When BaV8O21 in P-1 is calculated with r²SCAN shifted to the HSE06 gap, the long-wavelength index of refraction is 2.24, the electronic contribution to the dielectric constant is 5.03, the 589 nm refractive index is 2.37, the optical anisotropy Δn in the long-wavelength limit is 0.107, the optical anisotropy Δn (589 nm) is 0.160 and the photon energy hν at the 1 per micron onset of direct absorption is 2.95 eV.